triclinic NaCuZr2F11 (#2), Zr_i×, 30-atom cell, from the pure elements by DFT-r2SCAN -> E_f -3.06 eV
trigonal CaCuSn (#157), Ca_i×, 27-atom cell, from the pure elements by PET-OMAD-S (machine-learned potential) (remark: doubtful: the cell, or its vacuum, may be too small for this result) -> E_f 2.28 eV
monoclinic GeSiCSn (#6), Vac_Ge× (next to 3 Si and 1 Sn), 32-atom cell, from the pure elements by PET-OMat-S (machine-learned potential) -> E_f 1.24 eV
tetragonal rubidium hexaiodotellurate, Vac_I× (3-fold site), 36-atom cell, from the pure elements by DFT-PBEsol -> E_f 1.29 eV
triclinic In4Al2P5Sb (#1), Sb_i×, 48-atom cell, from the pure elements by DFT (LDA) (remark: doubtful: it includes the strain energy of another functional's geometry) -> E_f 3.44 eV
orthorhombic Ag2ZnSnS2Te2 (#42), Sn_Te×, 32-atom cell, from the pure elements by PBEsol+D3(BJ) (remark: doubtful: it includes the strain energy of another functional's geometry) -> E_f 0.11 eV
triclinic AgTl2AsSe4 (#1), As_Tl× (next to 1 Ag, 1 As, 6 Se and 2 Tl), 32-atom cell, from the pure elements by DFT-HSE06 (remark: doubtful: it includes the strain energy of another functional's geometry) -> E_f 1.39 eV
rhombohedral Cs2RbK2CuSb2 (#166), Vac_Cu×, 32-atom cell, from the pure elements by DFT (LDA) (remark: doubtful: it includes the strain energy of another functional's geometry) -> E_f 0.65 eV
delafossite PdCoO2 (R-3m), neutral C interstitial, 28-atom cell, from the pure elements by DFT (LDA) (remark: doubtful: it includes the strain energy of another functional's geometry) -> E_f 3.21 eV
monoclinic Ge4SSe3 (#7), Se_S×, 32-atom cell, from the pure elements by rVV10 -> E_f 0.32 eV
monoclinic BaScAsO5 (#15), Ba_i×, 32-atom cell, from the pure elements by DFT-r2SCAN -> E_f 0.69 eV
HfSnS2Te2 (P-3m1), neutral S vacancy, 24-atom cell, from the pure elements by vdW-DF2 -> E_f 0.92 eV
Hf5MoN6 (P-6m2), neutral Hf-on-Mo antisite, 48-atom cell, from the pure elements by DFT-PBEsol -> E_f -4.39 eV
tetragonal Cd7Se5Te2 (#119), Vac_Te×, 28-atom cell, from the pure elements by r2SCAN+rVV10 (remark: doubtful: it includes the strain energy of another functional's geometry) -> E_f 2.81 eV
orthorhombic Ti2BN (#63), B_N×, 32-atom cell, from the pure elements by N12 (remark: doubtful: it includes the strain energy of another functional's geometry) -> E_f 2.09 eV
hexagonal YCuP (#194), Vac_P×, 24-atom cell, from the pure elements by DFT-r2SCAN -> E_f 4.38 eV
Cd7STe6 (R3m), neutral Te vacancy (site 6 of 6), 42-atom cell, from the pure elements by mBEEF (remark: doubtful: it includes the strain energy of another functional's geometry) -> E_f 2.53 eV
monoclinic CoNi2Cu5 (#6), Vac_Cu× (next to 10 Cu and 2 Ni), 32-atom cell, from the pure elements by SevenNet-l3i5 (machine-learned potential) -> E_f 1.00 eV
cubic Ba2TiNbO6 (#225), Vac_Ba×, 40-atom cell, from the pure elements by DFT-r2SCAN -> E_f 4.03 eV
orthorhombic CsScUSe5 (#63), Sc_i×, 32-atom cell, from the pure elements by vdW-DF-cx (remark: doubtful: it includes the strain energy of another functional's geometry) -> E_f -0.49 eV
tetragonal Ca2Ag4ZnAl3 (#115), O_i×, 30-atom cell, from the pure elements by DFT-HSE06 (remark: doubtful: it includes the strain energy of another functional's geometry) -> E_f -3.49 eV
weberite Na2NiCrF7, Ni_Cr×, 44-atom cell, from the pure elements by r2SCAN+rVV10 (remark: not the ground state; doubtful: it includes the strain energy of another functional's geometry) -> E_f 4.45 eV
TaFe2Pb3O9 (P-3m1), neutral Fe vacancy, 30-atom cell, from the pure elements by DFT-PBEsol -> E_f 3.76 eV
hexagonal PtZn2Al (#194), Al_Zn×, 32-atom cell, from the pure elements by DFT-r2SCAN -> E_f -0.55 eV